Computed values

An O atom (neighbours Zn at 1.89 Å (which has 4 O), Zn at 1.93 Å (4 O), In at 2.09 Å (5 O); 3.3 Å from the defect) at an O vacancy (charge +1; the missing O was bonded to 3 In; nearest metals In at 2.0 Å, In at 2.0 Å, In at 2.2 Å, Zn at 3.2 Å and Zn at 3.2 Å) in a-InZnO (In:Zn = 1:5) was studied in HSE06 on r2SCAN geometries (remark: not checked against measurements; a learned potential made the glass; it may ionize in a larger cell; this form is never the stable one in HSE06), where its isotropic ¹⁷O hyperfine coupling equals -35.3 MHz, its principal ¹⁷O hyperfine value (smallest in size) equals -23.2 MHz, its principal ¹⁷O hyperfine value (middle in size) equals -24.0 MHz and its principal ¹⁷O hyperfine value (largest in size) equals -58.7 MHz.

An O atom (neighbours Ga at 1.82 Å (which has 3 O), Ga at 1.88 Å (4 O), Ga at 2.09 Å (6 O); 3.05 Å from the defect) at interstitial H (charge 0; as a hydroxyl; nearest metals Ga at 2.1 Å, Ga at 2.4 Å, Ga at 2.6 Å, Ga at 2.9 Å and Ga at 3.4 Å) in a-Ga₂O₃ was studied in HSE06 on r2SCAN geometries (remark: a learned potential made the glass; this form is never the stable one in HSE06), where its net s spin on the atom (in its PAW sphere) equals 0.008 electrons and its net p spin on the atom (in its PAW sphere) equals 0.075 electrons.

the gas-phase dissociation SnCl2(NMe2)2⁺ → SnCl2(NMe2) + NMe2⁺ was studied in ωB97M-V//ωB97X-D3(BJ) (remark: not checked against measurements; a ground state's spin is unsure; the ion is taken intact, though it has a lower isomer), where its dissociation energy at 0 K equals 3.14 eV.

adsorbed MoF₅ on Mo(110) was studied in rev-vdW-DF2 (remark: some starts fell apart, so it may be short-lived), where its shortest bond from adsorbate Mo to surface Mo equals 2.65 Å, its shortest bond from adsorbate F to surface Mo equals 2.13 Å and its longest Mo-F bond length within the adsorbate equals 2.04 Å.

Within r2SCAN on PBEsol geometries, randomly placed H atoms on N sites in HfN (Fm-3m) (2.9 per 100 lattice sites, or 6% of the N sites) is found to have a rough share of the projected density of states at the Fermi level (on Hf) of 83 %, a rough share of the projected density of states at the Fermi level (on N) of 16 % and a rough share of the projected density of states at the Fermi level (on H) of 0.0 %.

the reaction SiHCl* → SiH* + Cl* on Si-terminated ZrSi2(021) (axes c < a < b) was studied in rev-vdW-DF2 (remark: this method missed its lab check), where its activation barrier from the adsorbed reactant equals 0.34 eV.

gaseous La(OH)3⁺ (doublet, cation of: trihydroxolanthanum) was studied in ωB97X-D3(BJ), where its shortest La-O distance (center to ligand) equals 2.093 Å, its longest La-O distance (center to ligand) equals 2.261 Å, its smallest O-La-O angle equals 59 degrees and its largest O-La-O angle equals 114 degrees.

The reaction C2H2(g) → C2H2* (addition to dangling bonds; one C atom bonds to each site) at two neighbouring top atoms (bare C and bare C) on 4H-SiC(0001̄) that is otherwise covered with H (0.98 nm² slab cell) was studied in transition-state theory on RPBE//r2SCAN+rVV10 (remark: r2SCAN+rVV10 missed its lab check on barriers; a spin crossing wasn't calculated; its electronic state is in doubt), where its log10 of the rate of crossing the barrier in s⁻¹ (from the gas at 1 Torr, per free site, 1100 °C) equals 2.2, its log10 of the rate of crossing the barrier in s⁻¹ (from the gas at 1 Torr, per free site, 1350 °C) equals 2.5 and its log10 of the rate of crossing the barrier in s⁻¹ (from the gas at 1 Torr, per free site, 1600 °C) equals 2.8.

gaseous MoO2(NH2)2⁺ (doublet, cation of: diamidodioxomolybdenum) was studied in ωB97X-D3(BJ), where its zero-point energy equals 1.555 eV.

CsCl-type MgRh (Pm-3m) (r2SCAN structure) was studied in PBEsol + Boltzmann transport with a constant relaxation time (remark: the same calculation in r2SCAN missed its lab check on Hall coefficients for a constant mean free path), where its ordinary weak-field Hall coefficient at 295 K (negative if electron-like) equals 0.498 ×10⁻¹⁰ m³/C.

gaseous Hacac (name: acetylacetone (enol)) was studied in PBE0-D3(BJ)//ωB97X-D3(BJ), where its vertical ionization energy equals 9.00 eV and its adiabatic ionization energy equals 8.61 eV.

A Zn atom (bonded to 4 O; 3.30 Å from the defect) at interstitial H (charge -1; as H on metal; nearest metals Ga at 1.6 Å, Zn at 1.8 Å, Zn at 2.9 Å, Zn at 3.2 Å and Zn at 3.3 Å) in a-InGaZnO₄ was studied in r²SCAN (remark: such values missed their lab check; a learned potential made the glass; the structure isn't a minimum in HSE06; usually not the lowest form at this charge; the sign means little, as η is near 1), where its quadrupole coupling C_Q of ⁶⁷Zn equals 14.0 MHz and its field-gradient asymmetry η equals 0.92.

F on O's site next to a vacancy of Ge in rutile GeO2 (P42/mnm) (in its lowest form at each charge) was studied in DD-r2SCAN (remark: the supercell may bias an open shell's anisotropy; not checked against measurements), where its slope of the formation energy with tensile biaxial strain in the (001) plane (charge -2, Fermi level at the valence band top) equals -219 meV/%, its slope of the formation energy with tensile strain under uniaxial stress along [100] (charge -2, Fermi level at the valence band top, minimum over orientations) equals -70 meV/% and its slope of the formation energy with tensile strain under uniaxial stress along [100] (charge -2, Fermi level at the valence band top, maximum over orientations) equals -45 meV/%.

Within PBEsol on HSE06 geometries, the germanium–vacancy complex (Ge_{Si}–V_{N}) in β-Si₃N₄ (charge 0, spin 1/2, on the N site with 3 Si at a mean 1.73 Å, about Cs symmetry, nucleus: N with 3 Si at 1.73 to 1.75 Å, 3.69 Å from the atom with the most spin, mean of 2 alike) is found to have an isotropic ¹⁴N hyperfine coupling a of 8.26 MHz, an axial ¹⁴N hyperfine coupling b (A∥ = a + 2b) of 0.85 MHz, a quadrupole coupling eQVzz/h of ¹⁴N of -2.19 MHz and a net spin on the atom (in its Voronoi cell) of 0.017 electrons.

Within PBEsol ΔSCF on r2SCAN+rVV10 geometries, a C atom (in C2H6N; bonded to 3 H and N; one of 2 alike) of the adsorbed product of the step Hf(NMe2)4 → Hf(NMe2)3* + NMe2* on bare Rh(111) (coverage 1.01 per nm²) (remark: not checked against measurements; the product may have lower forms) is found to have a core-level C 1s binding-energy shift (relative to C bonded to 3 H and N in gaseous Hf(NMe2)4, after adding the adsorbate-free surface's work function) of -0.57 eV.

Within r²SCAN, an O vacancy with added H near the interface of SiO2 on 4H-SiC(11-20) (in the amorphous SiO₂, 0.6 Å away from interface 1) (remark: one site in one model; shallow levels aren't counted; the passivant doesn't stay bonded at the defect) is found to have a stable charge with the Fermi level at the VBM of 4H-SiC of 1 e and a stable charge with the Fermi level at the CBM of 4H-SiC of -1 e.

The reaction HF(g) → HF(surface, split or whole) on initially clean (101̄0) facet of wurtzite-phase ZnO with HF adsorbed to an areal density of 0.7 × 10¹⁴ cm⁻² (lateral cell area of 1.34 nm²) was studied in RPBE//r2SCAN+rVV10 (remark: not checked against measurements), where its mean reaction energy (from zero up to this coverage) equals -1.09 eV.

Within r²SCAN, an In atom (bonded to 6 O; 3.79 Å from the defect) at an O vacancy holding one H (charge +1; as H on metal; the missing O was bonded to 1 In and 2 Ga; nearest metals Ga at 1.8 Å, In at 2.2 Å, Ga at 2.9 Å, Ga at 3.4 Å and Ga at 3.6 Å) in amorphous In-Ga-Zn oxide (In:Ga:Zn = 2:3:1) (remark: not checked against measurements; a learned potential made the glass; includes a lasting rearrangement of the glass; without the cell's charged background, about 0.2 eV higher per unit of positive charge; with the core hole its sign may differ) is found to have an initial-state In 1s binding-energy shift (relative to its element's mean in the defect-free film) of -0.46 eV and an initial-state In 1s binding-energy shift (relative to the same atom without the defect) of 0.00 eV.

Within RPBE on rescaled r2SCAN geometries, an added oxygen atom in amorphous W₂N (single cell, lowest-energy site, W neighbors at 2.00, 2.06, 2.10 and 2.11 Å, no ZPE) (remark: not checked against measurements; a cell of the glass isn't fully settled; a learned potential made the glass) is found to have a solution energy at the most stable site (per atom, from triplet O2 gas) of -2.33 eV.

Within r2SCAN on HSE06 geometries, the vacancy–hydrogen complex (V_{Si}–Hᵢ) in zinc blende SiGe (an ordered alloy, charge -2, spin 1/2, about Cs symmetry, nucleus: Si with 4 Ge at 2.40 Å, 6.19 Å from the atom with the most spin, mean of 2 alike) (remark: the isotropic part lacks core polarization) is found to have an isotropic ²⁹Si hyperfine coupling a of -7.83 MHz and an axial ²⁹Si hyperfine coupling b (A∥ = a + 2b) of -0.97 MHz.

gaseous C2F3I (name: trifluoroiodoethylene) was studied in r2SCAN-D4//ωB97X-D3(BJ), where its adiabatic ionization energy equals 8.91 eV.

MoO* → Mo* + O* on Si-terminated tetragonal MoSi₂(112) was studied in rev-vdW-DF2 (remark: this method missed its lab check; the saddle has no imaginary mode on a rigid slab; a much lower path may exist), where its activation barrier from the adsorbed reactant equals 1.15 eV.

Within r2SCAN ΔSCF, a Ga atom (neighbours O at 1.85, 1.89, 2.04 and 2.08 Å; H at 1.63 Å; nearest metal Ga at 3.00 Å; 1.63 Å from the defect) at an O vacancy holding one H (charge -1; as H on metal; the missing O was bonded to 2 In and 2 Ga; nearest metals Ga at 1.9 Å, Ga at 2.4 Å, In at 2.5 Å, In at 2.6 Å and In at 2.7 Å) in a-InGaO (In:Ga = 1:2) (remark: not checked against measurements; a learned potential made the glass; metals trap two of the electrons, and in HSE06 such forms are almost never as stable as charge +1; without the cell's charged background, about 0.2 eV higher per unit of positive charge) is found to have a core-level Ga 2p binding-energy shift (relative to its element's mean in the defect-free film) of 0.02 eV.

Within LDA, tetragonal (P42/nmc) HfO2 with Lu on 12.5% of the cation sites and Ta on 12.5% of the cation sites (stress-free, one quasi-random Hf24Lu4Ta4O64 cell) (remark: the same calculation in r2SCAN+rVV10 missed its lab check) is found to have an energy relative to the polar Pca21 phase of 34.4 meV per formula unit.